Calculated properties

r²SCAN+rVV10 predicts that a two-dimensional crystal of VYS6 (in-plane εxx = εyy = +4.8%) has an electronic density of states near the Fermi level (within about 0.2 eV) of 0.430 states/eV per atom, a spin polarisation near the Fermi level of 57.71 % and a largest local magnetic moment (spin contribution) of 1.153 μ_B.